- polar orthorhombic (Pca21) ZrO2 with Y on 6.25% of the cation sites and Nb on 6.25% of the cation sites, clamped to the polar phase's (001) plane at +2% biaxial strain, in its own lowest orientation, one quasi-random Zr28Y2Nb2O64 cell: DFT-LDA (remark: not checked against measurements) energy relative to the polar Pca21 film -9.5 meV per formula unit
- antipolar orthorhombic (Pbca) ZrO2 with Zn on 3.12% of the cation sites and compensating vacancies on 1.56% of the O sites, clamped to the polar phase's (111) plane at -2% biaxial strain, in its own lowest orientation, one quasi-random Zr31ZnO63 cell: r2SCAN+rVV10 (remark: not checked against measurements) energy relative to the polar Pca21 film -18.0 meV per formula unit
- polar Pca2₁ phase of HfO<sub>2</sub> with 6.25 cat.% Mg and compensating vacancies on 3.12% of O sites, in-plane lattice fixed to the polar phase's (001) plane at -2% biaxial strain, most stable orientation of this phase, one Hf<sub>30</sub>Mg<sub>2</sub>O<sub>62</sub> special quasirandom structure: r2SCAN+rVV10 (remark: not checked against measurements) energy relative to the polar Pca21 film -26.3 meV per formula unit
- antipolar Pbca phase of HfO<sub>2</sub> with 3.12% of anion sites occupied by N and 1.56% of O sites left vacant for charge compensation, lattice-matched to the (111) plane of the polar phase at 0% biaxial strain, in its own lowest-energy orientation, Hf<sub>32</sub>O<sub>61</sub>N<sub>2</sub> supercell: r2SCAN+rVV10 (remark: not checked against measurements) energy relative to the polar Pca21 film -15.9 meV per formula unit
- antipolar o-phase of Hf<sub>0.5</sub>Zr<sub>0.5</sub>O<sub>2</sub> with space group P 2_1/b 2_1/c 2_1/a (Pbca), in-plane lattice fixed to the polar phase's (011) plane at -2% biaxial strain, most stable orientation of this phase, one Hf<sub>16</sub>Zr<sub>16</sub>O<sub>64</sub> special quasirandom structure: HSE06 on r2SCAN+rVV10 geometries (remark: not checked against measurements) energy relative to the polar Pca21 film -15.8 meV per formula unit
- polar Pca2₁ phase of HfO<sub>2</sub> with 6.25 cat.% Y and compensating vacancies on 1.56% of O sites, in-plane lattice fixed to the polar phase's (111) plane at -1% biaxial strain, most stable orientation of this phase, one Hf<sub>30</sub>Y<sub>2</sub>O<sub>63</sub> special quasirandom structure: GGA-PBEsol (remark: not checked against measurements) energy relative to the polar Pca21 film -0.2 meV per formula unit
- polar Pca2₁ phase of ZrO<sub>2</sub> with 6.25 cat.% Ca and compensating vacancies on 3.12% of O sites, in-plane lattice fixed to the polar phase's (001) plane at 0% biaxial strain, most stable orientation of this phase, one Zr<sub>30</sub>Ca<sub>2</sub>O<sub>62</sub> special quasirandom structure: r²SCAN (remark: not checked against measurements; the polar phase is strongly distorted; the best-oriented polar phase is strongly distorted) energy relative to the polar Pca21 film 0.0 meV per formula unit
- charge-compensated La-doped tetragonal HfO<sub>2</sub> (P42/nmc) with La on 6.25% of cation sites and vacancies on 1.56% of O sites, in-plane lattice fixed to the polar phase's (001) plane at -3% biaxial strain, most stable orientation of this phase, one Hf<sub>30</sub>La<sub>2</sub>O<sub>63</sub> special quasirandom structure: GGA-PBEsol (remark: the same calculation in r2SCAN+rVV10 missed its lab check; the tetragonal cell is distorted, and is tetragonal only on average) energy relative to the polar Pca21 film 25.5 meV per formula unit
- charge-compensated Y-doped tetragonal Hf<sub>0.5</sub>Zr<sub>0.5</sub>O<sub>2</sub> (P42/nmc) with Y on 12.5% of cation sites and vacancies on 3.12% of O sites, in-plane lattice fixed to the polar phase's (111) plane at 0% biaxial strain, most stable orientation of this phase, one Hf<sub>14</sub>Zr<sub>14</sub>Y<sub>4</sub>O<sub>62</sub> special quasirandom structure: GGA-PBEsol (remark: the same calculation in r2SCAN+rVV10 missed its lab check; the tetragonal cell is distorted, and is tetragonal only on average) energy relative to the polar Pca21 film -19.9 meV per formula unit
- monoclinic P21/c Hf<sub>0.5</sub>Zr<sub>0.5</sub>O<sub>2</sub> with 3.12% anion-site N doping and 1.56% of O sites vacant for charge compensation, in-plane lattice fixed to the polar phase's (111) plane at -2% biaxial strain, most stable orientation of this phase, one Hf<sub>16</sub>Zr<sub>16</sub>O<sub>61</sub>N<sub>2</sub> special quasirandom structure: r²SCAN (remark: not checked against measurements; the monoclinic phase is strongly distorted) energy relative to the polar Pca21 film -11.1 meV per formula unit
- monoclinic (P21/c) Hf0.5Zr0.5O2 with uncompensated vacancies on 1.56% of the O sites, clamped to the polar phase's (001) plane at 0% biaxial strain, in its own lowest orientation, one quasi-random Hf16Zr16O63 cell: GGA-PBEsol (remark: not checked against measurements) energy relative to the polar Pca21 film -45.1 meV per formula unit
- non-polar orthorhombic (Pbcn) HfO2 with Sn on 6.25% of the cation sites, clamped to the polar phase's (001) plane at -2% biaxial strain, in its own lowest orientation, one quasi-random Hf30Sn2O64 cell: HSE06 on r2SCAN+rVV10 geometries (remark: not checked against measurements) energy relative to the polar Pca21 film -72.2 meV per formula unit
- antipolar orthorhombic (Pbca) ZrO<sub>2</sub> doped with 6.25 cat.% Ba, charge-compensated by oxygen vacancies on 3.12% of the O sites, in-plane lattice fixed to the polar phase's (001) plane at +2% biaxial strain, most stable orientation of this phase, one Zr<sub>30</sub>Ba<sub>2</sub>O<sub>62</sub> special quasirandom structure: r2SCAN+rVV10 (remark: not checked against measurements) energy relative to the polar Pca21 film -36.3 meV per formula unit
- antipolar orthorhombic (Pbca) HfO<sub>2</sub> doped with 6.25 cat.% Ca, charge-compensated by oxygen vacancies on 3.12% of the O sites, in-plane lattice fixed to the polar phase's (001) plane at 0% biaxial strain, most stable orientation of this phase, one Hf<sub>30</sub>Ca<sub>2</sub>O<sub>62</sub> special quasirandom structure: HSE06 on r2SCAN+rVV10 geometries (remark: not checked against measurements) energy relative to the polar Pca21 film -15.3 meV per formula unit
- charge-compensated In-doped tetragonal ZrO<sub>2</sub> (P42/nmc) with In on 6.25% of cation sites and vacancies on 1.56% of O sites, in-plane lattice fixed to the polar phase's (111) plane at -2% biaxial strain, most stable orientation of this phase, one Zr<sub>30</sub>In<sub>2</sub>O<sub>63</sub> special quasirandom structure: GGA-PBEsol (remark: the same calculation in r2SCAN+rVV10 missed its lab check) energy relative to the polar Pca21 film -8.4 meV per formula unit
- antipolar orthorhombic (Pbca) ZrO<sub>2</sub> doped with 12.5 cat.% Al, charge-compensated by oxygen vacancies on 3.12% of the O sites, in-plane lattice fixed to the polar phase's (111) plane at +2% biaxial strain, most stable orientation of this phase, one Zr<sub>28</sub>Al<sub>4</sub>O<sub>62</sub> special quasirandom structure: DFT-LDA (remark: not checked against measurements; the polar phase is strongly distorted; the antipolar phase is strongly distorted) energy relative to the polar Pca21 film 26.2 meV per formula unit
- monoclinic (P21/c) HfO2 with Y on 6.25% of the cation sites and Nb on 6.25% of the cation sites, clamped to the polar phase's (001) plane at -2% biaxial strain, in its own lowest orientation, one quasi-random Hf28Y2Nb2O64 cell: DFT-LDA (remark: not checked against measurements) energy relative to the polar Pca21 film -31.7 meV per formula unit